crystal & symmetry & case & theory & remark & result & measured \\
\hline
Zn2SbAs & P212121 & temperature: 600, bands: hse06, carriers: electrons, doping: 19 & r2SCAN's bands fitted to HSE06's (with spin-orbit coupling) & - & HSE06+SOC band gap of the bands used 0.48 eV & - \\
CuC5O2N2H3Br & #26 & double counting: fixed, kelvin: 600, wavelength: 633 & r2SCAN+DMFT at 600 K with no U on the anions and a fixed double counting & - & paramagnetic gap from the DMFT optics calculation 0.0 eV; DMFT reflectance at 633 nm 8 %; α(633 nm) from DMFT 5.4 per μm; optical spectral weight ratio SW_DMFT/SW_band (0.5 eV cutoff) 78 %; DMFT-calculated solar-weighted absorptance of the optically smooth metal 85 %; DMFT luminous transmittance of a 10 nm thick metallic film 89 % & - \\
CaSi2Se2(01-12) & #164 & - & r2SCAN+rVV10 & perhaps lowered by a distortion & surface energy γ 0.89 J/m2 & - \\
Ba2Ca2Zn3As3F5 & #129 & - & DFT-r2SCAN & - & B_0 64 GPa & - \\
GeMoO4 & #12 & - & DFT-r2SCAN & - & mass density 6.34 g cm⁻³; ΔE vs. competing phases 26 meV/atom; atomisation energy per atom 5.42 eV/atom & - \\
ErNbRuOs & F-43m & - & DFT-r2SCAN & 4f moments left out & net magnetic moment μ 0.00 Bohr magnetons per atom & - \\
Ba(IO3)2·H2O & #2 & - & DFT-r2SCAN & - & formation energy from the elements -1.12 eV/atom & Ba(IO3)2(H2O) (monoclinic, C2/c): formation enthalpy -1337 kJ/mol (298 K) \\
Ga8Ge & #69 & - & DFT-r2SCAN & - & net magnetic moment μ 0.00 Bohr magnetons per atom & - \\
YPdSi2 & #63 & - & r2SCAN+rVV10 & - & average volume per atom 17.8 Å³ per atom & - \\
BiSbAs2 & #26 & - & r2SCAN+rVV10 & - & mass density 7.17 g cm⁻³; ΔE vs. competing phases 28 meV/atom; atomisation energy per atom 2.87 eV/atom & - \\
YNbO3 & #29 & - & r2SCAN with independent particles and HSE06's gap, at 589 nm & - & birefringence Δn at 589 nm for a photon energy below the direct gap 1.172; refractive index n at 589 nm (below the direct band gap) 2.88 & - \\
MoTc6C & P21 & - & DFT-r2SCAN & - & formation energy from the elements -0.04 eV/atom & - \\